DFT results

underdense amorphous InGaZnO$_{4}$ of density 5.24 g/cm³, O atom (bonded to 3 Ga at 1.84 to 1.94 Å), quenched, defect-free, sample ID 2; r²SCAN with semicore states (remark: such values missed their lab check; a learned potential made the glass); ¹⁷O quadrupolar coupling constant C_Q: 4.11 MHz
amorphous multicomponent oxide with In, Ga and Zn cations in a mole ratio of 1:3:2, O atom (bonded to 1 In and 2 Zn; 2.97 Å from the defect) at interstitial H (charge -1; as a hydroxyl; nearest metals Ga at 2.4 Å, Ga at 2.5 Å, Zn at 2.6 Å, Zn at 2.7 Å and In at 2.8 Å); LAK on r²SCAN geometries (remark: such values missed their lab check; a learned potential made the glass; metals trap two of the electrons, and in HSE06 such forms are almost never as stable as charge +1; the sign means little, as η is near 1); ¹⁷O quadrupolar coupling constant C_Q: -4.38 MHz
amorphous multicomponent oxide with In, Ga and Zn cations in a mole ratio of 3:1:1, O atom (bonded to 1 In, 1 Ga and 1 Zn; 3.16 Å from the defect) at an O vacancy (charge 0; the missing O was bonded to 2 In and 2 Zn; nearest metals In at 1.7 Å, Zn at 2.1 Å, In at 2.2 Å, Zn at 2.6 Å and Ga at 3.2 Å); r2SCAN (remark: such values missed their lab check; a learned potential made the glass); ¹⁷O quadrupolar coupling constant C_Q: 4.64 MHz; asymmetry parameter of the nuclear quadrupole interaction: 0.44
amorphous multicomponent oxide with In, Ga and Zn cations in a mole ratio of 10:1:1, O atom (bonded to 3 In and 1 Ga; 3.51 Å from the defect) at an O vacancy holding two H (charge 0; as two H on metals; the missing O was bonded to 3 In and 1 Zn; nearest metals In at 2.1 Å, In at 2.2 Å, Zn at 2.3 Å, In at 3.1 Å and In at 3.2 Å); r2SCAN (remark: such values missed their lab check; a learned potential made the glass); ¹⁷O quadrupolar coupling constant C_Q: -2.08 MHz; asymmetry parameter of the nuclear quadrupole interaction: 0.27
a-In-Zn-O (cation ratio In:Zn = 1:3), O atom (of a hydroxyl; neighbours Zn at 1.97 Å (which has 4 O), Zn at 2.17 Å (5 O), Zn at 2.37 Å (5 O); H at 0.985 Å; 0.98 Å from the defect) at interstitial H (charge -1; as a hydroxyl; nearest metals Zn at 2.3 Å, Zn at 2.4 Å, Zn at 2.5 Å, Zn at 2.7 Å and Zn at 2.9 Å); r2SCAN (remark: such values missed their lab check; a learned potential made the glass; it may ionize in a larger cell; metals trap two of the electrons, and in HSE06 such forms are almost never as stable as charge +1; includes a lasting rearrangement of the glass; the sign means little, as η is near 1); ¹⁷O quadrupolar coupling constant C_Q: 5.18 MHz; asymmetry parameter of the nuclear quadrupole interaction: 1
amorphous multicomponent oxide with In, Ga and Zn cations in a mole ratio of 2:3:1, O atom (bonded to 2 Ga and 1 Zn; 2.31 Å from the defect) at an O vacancy (charge 0; the missing O was bonded to 1 In and 3 Ga; nearest metals In at 1.8 Å, Ga at 2.0 Å, Ga at 2.3 Å, Ga at 2.3 Å and Zn at 3.5 Å); LAK on r²SCAN geometries (remark: such values missed their lab check; a learned potential made the glass); ¹⁷O quadrupolar coupling constant C_Q: 4.80 MHz
amorphous multicomponent oxide with In, Ga and Zn cations in a mole ratio of 1:4:1, O atom (bonded to 3 Ga at 1.85 to 1.89 Å), quenched, defect-free, sample ID 1; r2SCAN (remark: such values missed their lab check; a learned potential made the glass); ¹⁷O quadrupolar coupling constant C_Q: 4.94 MHz; asymmetry parameter of the nuclear quadrupole interaction: 0.30
amorphous Ga-Zn oxide (Ga:Zn = 1:5), O atom (bonded to 1 Ga and 3 Zn; 2.67 Å from the defect) at an O vacancy holding one H (charge +1; as H on metal; the missing O was bonded to 1 Ga and 2 Zn; nearest metals Ga at 1.9 Å, Zn at 2.0 Å, Zn at 2.6 Å, Zn at 2.8 Å and Zn at 2.9 Å); r2SCAN (remark: such values missed their lab check; a learned potential made the glass; includes a lasting rearrangement of the glass); ¹⁷O quadrupolar coupling constant C_Q: 2.53 MHz; asymmetry parameter of the nuclear quadrupole interaction: 0.62